{"formula": "Mg2ZrO4", "sg": "Imma", "case": "neutral vacancy on the O sublattice (V_{O}) (next to 2 Mg and 2 Zr), supercell size: 28 atoms", "xc": "GGA-PBEsol", "average outward displacement of the defect's nearest neighbors [Å]": -0.014, "maximum host-atom displacement Δr_max [Å]": 0.124}
{"formula": "AlCu", "case": "(10-10) slab, film thickness ~7 Å, {211}-oriented with respect to the parent cubic axes", "xc": "r²SCAN", "work function φ [eV]": 4.31}
{"formula": "WTaN2", "sg": "P-6m2", "case": "neutral vacancy on the W sublattice (V_{W}), supercell size: 36 atoms, reference: pure elements", "xc": "MACE-MPA-0 (machine-learned potential)", "defect formation enthalpy ΔH_f [eV]": 0.03}
{"formula": "Cu2InAlO4", "sg": "P-3m1", "case": "(11-20) surface, 7.7 Å film", "xc": "GGA-PBEsol", "surface energy γ [J/m^2]": 0.85}
{"formula": "ZnSnAs2(11-20) surface", "sg": "P3m1", "case": "4.2 Å thick", "xc": "HSEsol", "calculated minimum direct energy gap [eV]": 2.055, "experiment": "bulk ZnSnAs2 (chalcopyrite, I-42d): band gap = 0.73 eV (300 K)"}
{"formula": "SnGe2SeTe2(11-20) surface", "sg": "P3m1", "case": "8.4 Å thick", "xc": "GGA-PBEsol", "CBM depth below vacuum [eV]": 4.11}
{"formula": "In4Sb3As", "sg": "P-43m", "xc": "MACE-MPA-0 (machine-learned potential)", "polycrystalline shear modulus in the Voigt-Reuss-Hill approximation [GPa]": 17.79, "E_Hill [GPa]": 46.91, "elastic constant C11 [GPa]": 56.29, "elastic constant C12 [GPa]": 36.36, "elastic constant C44 [GPa]": 26.23, "Poisson's ratio ν_H in the Hill approximation": 0.318}
{"formula": "Bi", "case": "(11-20) slab, ~12 Å thick", "xc": "GGA-PBE", "remark": "doubtful", "DOS within ~0.2 eV of E_F [states/eV per atom]": 0.133}
{"formula": "CuAu-ordered AlInAs2", "xc": "HSE03", "remark": "doubtful: it includes the strain energy of another functional's geometry", "formation energy referenced to the F-43m phases of InAs and AlAs [meV/atom]": 13.53}
{"formula": "CuNiZn2", "sg": "P4/mmm", "xc": "GGA-PBEsol", "mass density [g/cm^3]": 8.809, "⟨d_NN⟩ [Å]": 2.529, "mean nearest-neighbour (NN) distance of copper for a coordination number of 12 [Å]": 2.569, "mean nearest-neighbour (NN) distance of nickel for a coordination number of 12 [Å]": 2.569}
{"formula": "In4Te2SeS", "sg": "Pm", "xc": "PET-MAD-S 1.6+D3(BJ) (machine-learned potential)", "polycrystalline shear modulus in the Voigt-Reuss-Hill approximation [GPa]": 15.48, "E_Hill [GPa]": 39.29}
{"formula": "In5GaSbAs5", "sg": "Cm", "xc": "r²SCAN", "formation energy referenced to the Cm phases of In5GaAs6 and In5GaSb6 [meV/atom]": 11.45}
{"formula": "Ti2SiGe", "sg": "Cmmm", "case": "Ti-site Nb (Nb_{Ti}), doped with 25% niobium", "xc": "TPSS", "DOS within ~0.4 eV of E_F [states/eV per atom]": 0.578}
{"formula": "CrMnTe2(110) surface", "sg": "P4/mmm", "case": "5.7 Å thick", "xc": "GGA-PBE", "DOS within ~0.2 eV of E_F [states/eV per atom]": 0.604, "spin polarization ratio near the Fermi energy [%]": 24.15, "largest on-site spin moment [μ_B]": 4.109}
{"formula": "alpha-Ti2O3(0001) surface", "case": "6.9 Å thick", "xc": "GGA-PBEsol", "work function φ [eV]": 3.15, "experiment": "Ti2O3 (R-3c): work function = 3.9 eV (single crystal, (10-12) face, UHV cleaved)"}
{"formula": "WTi3C4", "sg": "R-3m", "case": "C-site P (P_{C}) (next to 3 Ti and 3 W), substituted fraction x = 1/16", "xc": "GGA-PBE", "DOS within ~0.4 eV of E_F [states/eV per atom]": 0.227}
{"formula": "NiSi2", "sg": "Fm-3m", "case": "neutral Ni vacancy, 24-atom cell", "xc": "GGA-PBE", "average outward displacement of the defect's nearest neighbors [Å]": -0.084, "maximum host-atom displacement Δr_max [Å]": 0.158}
{"formula": "MoSTe", "sg": "R3m", "xc": "r²SCAN", "remark": "doubtful: it includes the strain energy of another functional's geometry", "heat of formation [eV atom⁻¹]": -0.59}
{"formula": "galena (PbS)", "case": "(001) facet, 14.7 Å thick", "xc": "GGA-PBE", "valence band maximum below the vacuum level [eV]": 4.39, "experiment": "PbS (Fm-3m): ionisation energy = 5 eV (photoemission threshold)"}
{"formula": "TaMoN", "sg": "P4/nmm", "case": "neutral Ta vacancy, 24-atom cell, from the pure elements", "xc": "PET-OMat-S (machine-learned potential)", "defect formation enthalpy ΔH_f [eV]": 2.51}
{"formula": "Ti", "sg": "Fm-3m", "case": "(001) surface, 6.1 Å film", "xc": "r²SCAN", "surface energy γ [J/m^2]": 1.79, "experiment": "Ti (phase not stated): mean surface energy = 1.69 J/m² (at the melting point)"}
{"formula": "SrCaSTe", "sg": "R3m", "case": "neutral vacancy on the S sublattice (V_{S}), supercell size: 28 atoms, reference: pure elements", "xc": "MACE-MPA-0+D3(BJ) (machine-learned potential)", "defect formation enthalpy ΔH_f [eV]": 5.17}
{"formula": "ScSbSTe2", "sg": "R3m", "xc": "PBE+D3(BJ)", "lattice parameter along the a axis [Å]": 3.998, "c lattice constant [Å]": 28.71, "mass density [g/cm^3]": 5.692, "⟨d_NN⟩ [Å]": 2.811, "mean interlayer distance [Å]": 9.569}
{"formula": "Zr4Al2CN", "sg": "P-3m1", "case": "neutral native Al interstitial (Al_{i}), supercell size: 32 atoms", "xc": "GGA-PBEsol", "DOS within ~0.4 eV of E_F [states/eV per atom]": 0.368}